Simulation summary

According to HSE06, CaInBr3 (R3m) has a density of 3.433 g cm⁻³, a mean nearest-neighbour distance of 2.919 angstrom, a cell parameter a of 8.038 angstrom, a length of lattice vector c of 10.23 angstrom and an avg. NN distance at the Br site (3 neighbors) of 2.974 angstrom. At the PBEsol level, Ti4ZrFe5 (P4/mmm) (on the lattice of Hf4ZrFe5) shows a near-Fermi-level density of states (DOS, window half-width ≈ 0.2 eV) of 0.507 states/eV per atom, a near-EF spin polarization of 32.00 % and a largest atomic spin magnetic moment of 0.197 μB. At the PBEsol level, MnRh7 (Fm-3m) shows a near-Fermi-level density of states (DOS, window half-width ≈ 0.4 eV) of 1.221 states/eV per atom and a largest atomic spin magnetic moment of 3.106 μB. At the PBEsol level, cobalt monogermanide (P63/mmc) (P63/mmc symmetry prior to optimization) shows a cell volume per atom of 13.2 Å³/atom. According to PET-OMAD-S (machine-learned potential), V3Cu (Pm-3m) has a Voigt–Reuss–Hill shear modulus of 21.74 GPa, a Hill-averaged Young's modulus of 62.72 GPa, an elastic modulus C11 of 184.0 GPa, an elastic modulus C12 of 182.1 GPa, an elastic modulus C44 of 67.83 GPa and a Poisson's ratio (Voigt–Reuss–Hill average) of 0.443. According to PET-MAD-S 1.6 (machine-learned potential), SnPTe3 (P21/m) has an enthalpy of formation of -0.01 eV per atom. According to MACE-MPA-0 (machine-learned potential), InCo5S8 (C2/m) has a bulk modulus B0 of 79 GPa. According to PBEsol, AgCa2GaTe4 (I-42m) has a density of 4.422 g cm⁻³, a mean nearest-neighbour distance of 2.753 angstrom, a cell parameter a of 6.511 angstrom, a length of lattice vector c of 13.61 angstrom and an avg. NN distance at the Ca site (4 neighbors) of 3.018 angstrom. At the r2SCAN level, TiNbNi2Cu2 (P-3m1) (fixed TiNbNi2Zn2 cell) shows a near-Fermi-level density of states (DOS, window half-width ≈ 0.2 eV) of 0.932 states/eV per atom. At the r2SCAN+D3(BJ) level, TaPtSe4 (P-3m1) shows a cell parameter a of 3.605 angstrom, a length of lattice vector c of 11.86 angstrom, a density of 8.607 g cm⁻³ and a mean nearest-neighbour distance of 2.552 angstrom. According to evGW0@r2SCAN, TlZnI3 (C2/m) has a calculated minimum vertical band gap of 4.835 eV and a median optical transition energy of 7.582 eV. At the r2SCAN level, NiPdSn8 (C222) shows a density of 7.888 g cm⁻³, a mean nearest-neighbour distance of 2.720 angstrom, a cell parameter a of 6.371 angstrom, a b of 11.57 angstrom, a length of lattice vector c of 6.368 angstrom and an avg. NN distance at the Pd site (8 neighbors) of 2.808 angstrom. At the r2SCAN level, Nb4ZrB6 (Cmmm) (fixed Nb4VB6 cell) shows a calculated band-gap energy of 0.00 eV. At the r2SCAN level, Ga2AlAs3 (Cmc21) shows a calculated band-gap energy of 1.36 eV. According to PET-OMAD-S (machine-learned potential), Sc4PtNi2Al (R-3m) (biaxially strained by -1.5% in the (0001) plane) has an energy relative to the unstrained structure of 4.737 meV atom⁻¹ and a mean in-plane stress (negative in compression) of -3.051 GPa. According to r2SCAN, Zr2NbW8 (C2/m) (at 6 GPa) has a cell volume per atom of 16.6 Å³/atom. According to PBEsol, B6NP5 (Pmm2) (biaxially strained by +1.5% in the (001) plane) has an absorption edge at α = 10 μm⁻¹ of 3.396 eV, a power reflection coefficient at 589 nm of 28.87 %, a refractive index at 589 nm of 3.321, an optical constant k at λ = 589 nm of 0.077, a refractive index at 193 nm of 3.036 and an optical constant k at λ = 193 nm of 3.529. According to DD-RSH-CAM, ordered AlP0.5As0.5 (P-4m2) has a calculated band-gap energy of 2.00 eV. According to r2SCAN, ordered YIn0.75Ga0.25O3 (P-1) has an enthalpy of formation of -2.90 eV per atom. At the SevenNet-l3i5+D3(BJ) (machine-learned potential) level, BaAgNaSe2 (Cmme) (remark: without LO-TO splitting) shows a highest-frequency Γ mode without LO–TO splitting of 329 cm⁻¹. According to optB88-vdW, CrCo3S4 (P-43m) (+2% biaxial (001) strain at constant perpendicular cell length) has a calculated band-gap energy of 0.00 eV. At the AM05 level, WNb (Cmmm) (remark: doubtful: it includes the strain energy of another functional's geometry) shows a relative energy E_rel (reference: Cmme structure) of -12.97 meV atom⁻¹. According to HSE06+D3, C4H5ClN2O4 (P21/c) (at 3 GPa) has a calculated band-gap energy of 4.82 eV. At the LDA level, L12 trinickel silicide shows a cell volume per atom of 10.1 Å³/atom.